First-principles data

| compound | system | functional | remark | result |
|---|---|---|---|---|
| gaseous HfCp2(NH2)2⁺ | doublet, cation of: diamidobis(cyclopentadienyl)hafnium | ωB97X-D3(BJ) | - | nitrogen–hafnium–nitrogen angle 76 degrees |
| clean Mo(110) | reaction Hf(NMe2)4 → C8H23HfN4* + H* (by C-H scission; Hf(NMe2)4 = tetrakis(dimethylamido)hafnium) at a full inhibitor layer of 3-hexyne (bound by hexyne → C6H9* + ½ H2; 3.3 per nm²), less one molecule per cell,, surface cell area 1.54 nm² | r²SCAN+rVV10 | - | net Bader charge of the reacting Mo atom at the TS 0.20 e; net Bader charge of the reacting C atom at the TS 0.30 e; net Bader charge of the reacting H atom at the TS -0.20 e |
| amorphous In-Ga oxide (In:Ga = 3:1) | mean spectrum of 8 random O atoms, defect-free, quenched sample 1, 1 eV broadening, energy scale calibrated to ZnO's measured peak | r²SCAN with half a core hole | such values missed their lab check; a learned potential made the glass | O K-edge onset energy (σ = 0.25 Mb) 531.84 eV; absorption-weighted mean photon energy ⟨E⟩ at the O K edge from 528 to 548 eV 538.64 eV; O K-edge XAS peak position (1st of 2 peaks) 533.8 eV; O K-edge absorption peak energy (2nd of 2 peaks) 538.5 eV |
| gaseous SnCl2(thf) | name: dichloro(tetrahydrofuran)tin | ωB97X-D3(BJ) | - | zero-point energy 3.326 eV |
| layered hexagonal GaN alloyed with Mg and Si (25% and 25% of the cation sublattice, respectively), flat layers imposed | 0 GPa, Ga<sub>24</sub>Mg<sub>12</sub>Si<sub>12</sub>N<sub>48</sub> quasirandom supercell, single configuration | DFT-PBEsol | not checked against measurements | energy relative to the wurtzite-type (B4) structure 371.1 meV per formula unit |
| silicon-rich a-SiN:H ([H] = 13 at.%, cell composition Si<sub>52</sub>N<sub>56</sub>H<sub>16</sub>) | reaction Si-Si + HF → Si-F + H-Si of one molecule with one Si-Si bond, on average for 3 bonds taken as representative | rev-vdW-DF2 on r²SCAN+rVV10 geometries | barely checked against measurements; the glass is a bond-switching model; probably about 0.2 eV too low, to judge by coupled cluster on molecules; many such bonds gave no path | ΔE‡ (relative to the separated gas molecule and glass) 1.49 eV; E<sub>act</sub> with respect to the molecule's most favorable state next to the bond 1.72 eV |
| gas-phase reaction Pt(MeCp)Me3 + SiH4 → Pt(MeCp)HMe2 + SiH3Me | - | PBE0-D3(BJ) | not checked against measurements | heat of reaction at 298 K (ΔH, negative if exothermic) -57.0 kJ mol⁻¹; reaction entropy at 298 K and 1 bar 16 J/(mol K) |
| O vacancy near the amorphous Al<sub>2</sub>O<sub>3</sub>/amorphous SiO<sub>2</sub> interface | 1.4 Å from interface 2 in a-SiO<sub>2</sub>, coordinated by 1 Al and 1 Si | TASK | one site in one model; shallow levels aren't counted | thermodynamically stable charge state with E<sub>F</sub> at the valence band maximum of amorphous Al<sub>2</sub>O<sub>3</sub> 2 e; defect charge state with the Fermi level at the conduction band edge of amorphous Al<sub>2</sub>O<sub>3</sub> 0.00 e |
| aqueous conversion of [Sr(H2PO4)(H2O)7]⁺ (square antiprismatic, singlet, ligand bound by 1 phosphoryl O, protonated at phosphoryl O ×2) to [Sr(H2PO4)(H2O)8]⁺ (tricapped trigonal prismatic, singlet, ligand bound by 1 phosphoryl OH, protonated at coordinated phosphoryl O and phosphoryl O) | balanced by liquid water; ligand, in any protonation state: phosphate | PBE0-D3(BJ)/SMD//B3LYP-D4 with no outer waters | not checked against measurements | ΔG°(25 °C) 24.3 kJ mol⁻¹ |
| P-substituted 3C-SiC (F-43m) at a doping level of 3.0×10²¹ atoms/cm³ (6.25% of Si lattice positions) | periodically repeated neutral dopants, lattice constants fixed at the undoped r2SCAN values, no SOC | TASK on r²SCAN geometries | the same calculation in HSE06 missed its lab check | theoretical shift in band-gap energy when the undoped host is given as many electrons, balanced by a uniform positive background charge -0.087 eV; optical effective mass m*<sub>opt</sub> of the dopant-free host with as many extra electrons and a uniform neutralizing background 0.382 m0; unscreened ħω_p (undoped host, same electron count, jellium background) 3.30 eV |
| CH<sub>3</sub>CH<sub>2</sub>OH(a) → CH<sub>2</sub>CH<sub>2</sub>OH(a) + H(a) on the Ni(111) facet | - | r²SCAN+rVV10//rev-vdW-DF2 | not checked against measurements | reaction energy with each species adsorbed separately 0.10 eV |
| zircon-type HfSiO<sub>4</sub> | vacancy-nitrogen pair (V<sub>O</sub>–N<sub>O</sub>), charge +2, spin 1/2, about Cs symmetry, nucleus: Hf with 6 O at 2.04 to 2.32 Å and 1 N at 2.20 Å, 2.2 Å from the atom with the most spin | DFT-HSE06 | - | N↑ − N↓ in the atom's Voronoi cell -0.007 electrons; s-projected spin magnetization within the atom's PAW sphere -0.001 electrons; integrated p spin density inside the atomic PAW sphere -0.001 electrons; atomic d spin population ρ<sub>d</sub> (PAW sphere) -0.007 electrons |
| gaseous Co(NH2NH)(tmeda)Cl | tmeda: tetramethylethylenediamine | ωB97X-D3(BJ) | - | electric dipole moment 6.50 D |
| gas-phase reaction InMe2(tBu) → InMe2 + tBu | - | a collision-limit estimate on r²SCAN-D4//PBE0-D3(BJ) | not checked against measurements | log10 k<sub>∞</sub> (s⁻¹), upper bound, 200 °C -1.0; log10 k<sub>∞</sub> (s⁻¹), upper bound, 300 °C 2.5; log10 k<sub>∞</sub> (s⁻¹), upper bound, 400 °C 5.0 |
| Sn-doped InP (F-43m, 6.1×10²⁰ cm⁻³, 3.12% of In sites substituted) | without spin-orbit coupling, r2SCAN+rVV10 cell size and shape kept as before doping, periodically spaced neutral dopants | DFT-r2SCAN | the same calculation in HSE06 missed its lab check | theoretical shift in band-gap energy when the undoped host is given as many electrons, balanced by a uniform positive background charge -0.010 eV |
| H/O/TiN(111) with a full O layer on the next-layer N sites and an H:O ratio of 1:3, H sitting on O | reaction O-H* + HfCp(NMe2)3 → O-Hf(C5H5)(NMe2)2* + HNMe2 (with further changes of bonds; HfCp(NMe2)3 = (cyclopentadienyl)tris(dimethylamido)hafnium), surface cell area 0.93 nm² | RPBE//r²SCAN+rVV10 | not checked against measurements; other bonds change too; the gaseous product is hardly bound there | reaction energy from the separated reactants to the adsorbed products 0.92 eV |